DFT results

Q: What does optB86b-vdW give for Ni substituting for Si in fluorite-type CoSi2 (Fm-3m) (1 in 32)?
A: The average DOS within approximately ±0.4 eV of the Fermi level is 0.409 states/eV per atom.

Task: estimate the DFT (PBEsol) result for Pb2CrReO6 (Fm-3m) (remark: doubtful).
Answer: average DOS within approximately ±0.4 eV of the Fermi level 0.263 states/eV per atom, spin polarization near the Fermi level -63.58 % and maximum atom-resolved spin moment 2.290 Bohr magnetons

Task: estimate the LDA (VWN) result for a substitutional Mn impurity at the Nb site (site 1 of 3) in Mo1 Nb5 (P4/mmm) (site fraction 1/20).
Answer: average DOS within approximately ±0.4 eV of the Fermi level 1.115 states/eV per atom

Q: What does DFT (PBEsol) give for Au1 Cu1 Ni8 (C2/m) (remark: doubtful: it relaxed to a cell whose proportions differ from the given one's by over 8%)?
A: The average DOS within approximately ±0.4 eV of the Fermi level is 1.435 states/eV per atom, the spin polarization near the Fermi level is -58.86 %, the VRH shear modulus G is 84.30 GPa, the Young's modulus (Voigt–Reuss–Hill average) is 223.6 GPa, the highest Gamma-point phonon wavenumber of the calculated cell is 292.4 1/cm and the maximum atom-resolved spin moment is 0.649 Bohr magnetons.

Task: estimate the DFT (r2SCAN) result for Al4 Nb2 Ni3 Ru3 (P1).
Answer: average DOS within approximately ±0.4 eV of the Fermi level 0.510 states/eV per atom

Q: What does MS0 give for Ca1 Cu4 Sb2 (P4₂/mnm)?
A: The average DOS within approximately ±0.4 eV of the Fermi level is 0.271 states/eV per atom.

Task: estimate the WC result for Mo5 Ta2 Ti2 (Fmm2).
Answer: average DOS within approximately ±0.4 eV of the Fermi level 0.969 states/eV per atom

Task: estimate the hybrid DFT (HSE06) result for a substitutional Nb impurity at the Ti site in Ru1 Si1 Ti1 (Pnma) (site fraction 1/8).
Answer: average DOS within approximately ±0.4 eV of the Fermi level 0.287 states/eV per atom

Task: estimate the HSE06+D3(BJ) result for a neutral Mo self-interstitial in Mo2 Nb1 Re1 S8 (Pmm2) (24 atoms/cell) (remark: doubtful: the cells may differ in a second way, such as a distortion that only some of them made, so their differences needn't come from the stated change).
Answer: average DOS within approximately ±0.4 eV of the Fermi level 0.199 states/eV per atom

Task: estimate the DFT (r2SCAN) result for B2 NiAl (Pm-3m).
Answer: average DOS within approximately ±0.4 eV of the Fermi level 0.434 states/eV per atom

Task: estimate the DFT (PBEsol) result for Sr3Mg3In8 (Immm).
Answer: average DOS within approximately ±0.4 eV of the Fermi level 0.354 states/eV per atom, VRH shear modulus G 23.11 GPa, Young's modulus (Voigt–Reuss–Hill average) 58.34 GPa and Voigt-Reuss-Hill Poisson ratio ν_VRH 0.262

Task: estimate the BEEF-vdW result for LaCoPdSb2 (Cmme).
Answer: average DOS within approximately ±0.4 eV of the Fermi level 0.539 states/eV per atom

Task: estimate the DFT (r2SCAN) result for a neutral Co antisite on the Hf site in Al1 Co1 Hf1 Ir1 (F-43m) (32 atoms/cell).
Answer: average DOS within approximately ±0.4 eV of the Fermi level 0.322 states/eV per atom, spin polarization near the Fermi level 43.88 %, net magnetic moment of the simulation cell (spin only) 13 Bohr magnetons and maximum atom-resolved spin moment 2.339 Bohr magnetons

Task: estimate the hybrid DFT (HSE06) result for a neutral vacancy on the La sublattice (next to 4 Br and 2 Cl) in Br5 Cl1 La4 (C2/m) (30 atoms/cell).
Answer: average DOS within approximately ±0.4 eV of the Fermi level 0.285 states/eV per atom

Task: estimate the optB88-vdW result for a substitutional Ag impurity at the Cu site (site 1 of 2) in Au5 Cu3 (P4/mmm) (Ag doping level: 16.7%).
Answer: average DOS within approximately ±0.4 eV of the Fermi level 0.289 states/eV per atom

Q: What does vdW-DF-cx give for a neutral Ca antisite on the Pd site (site 2 of 4) in Ca1 Mg2 Pd9 (P4/mmm) (24 atoms/cell)?
A: The average DOS within approximately ±0.4 eV of the Fermi level is 0.661 states/eV per atom.

Task: estimate the optPBE-vdW result for a substitutional B impurity at the C site (next to 1 Mo and 1 W) in C3 La2 Mo1 W1 (Cm) (B doping level: 6.67%).
Answer: average DOS within approximately ±0.4 eV of the Fermi level 0.516 states/eV per atom

Q: What does DFT (PBEsol) give for a neutral Al antisite on the Rh site (site 1 of 3) in Al1 Ga3 La2 Rh4 (P-4m2) (30 atoms/cell)?
A: The average DOS within approximately ±0.4 eV of the Fermi level is 0.633 states/eV per atom.

Q: What does hybrid DFT (HSE06) give for Al2 Co3 Si1 (P4/mmm)?
A: The average DOS within approximately ±0.4 eV of the Fermi level is 0.249 states/eV per atom, the spin polarization near the Fermi level is 13.27 % and the maximum atom-resolved spin moment is 0.863 Bohr magnetons.

Q: What does hybrid DFT (HSE06) give for B2 La1 (P6/mmm)?
A: The average DOS within approximately ±0.4 eV of the Fermi level is 0.392 states/eV per atom.

Task: estimate the HSEsol result for C6 Hf2 Nb3 Ta1 (P-3m1).
Answer: average DOS within approximately ±0.4 eV of the Fermi level 0.253 states/eV per atom

Q: What does DFT (PBEsol) give for neutral interstitial F in Ba1 Fe1 O4 Sr1 (Cmcm) (28 atoms/cell)?
A: The average DOS within approximately ±0.4 eV of the Fermi level is 0.326 states/eV per atom, the spin polarization near the Fermi level is -56.27 %, the net magnetic moment of the simulation cell (spin only) is 13.64 Bohr magnetons and the maximum atom-resolved spin moment is 3.141 Bohr magnetons.

Task: estimate the r²SCAN+SOC result for a neutral Ir antisite on the Ga site in Ga2 Hf5 Ir1 (Fmmm) (32 atoms/cell).
Answer: average DOS within approximately ±0.4 eV of the Fermi level 0.915 states/eV per atom

Task: estimate the hybrid DFT (HSE06) result for Fe2IrRh3Pt3 (Cm) (remark: not the ground state).
Answer: average DOS within approximately ±0.4 eV of the Fermi level 0.605 states/eV per atom, spin polarization near the Fermi level -8.92 % and maximum atom-resolved spin moment 3.689 Bohr magnetons